According to the study of a defect in DD-RSH-CAM (with r2SCAN+rVV10's lattice and size correction), Hᵢ in Mg₂Cd₃SiO₄(PO₄)₂ [I4₁/acd, tetragonal] has an E_C − E_D of interstitial hydrogen (DD-RSH-CAM) of 1.21 eV, an acceptor charge transition level (CTL) of the defect above E_V in DD-RSH-CAM of 5.13 eV, a distance of the deepest charge transition level from the closer band edge, calculated with DD-RSH-CAM of 1.21 eV and a DD-RSH-CAM formation energy of H_i⁺ at the VBM referenced to H₂ gas of -3.36 eV.
According to the study of a defect in DD-RSH-CAM (with r2SCAN's lattice and size correction), Hᵢ in BeIn₂SiO₆ [P2₁/c, monoclinic] has an E_C − E_D of interstitial hydrogen (DD-RSH-CAM) of 0.05 eV, a distance of the deepest charge transition level from the closer band edge, calculated with DD-RSH-CAM of 0.05 eV and a DD-RSH-CAM formation energy of H_i⁺ at the VBM referenced to H₂ gas of -3.99 eV.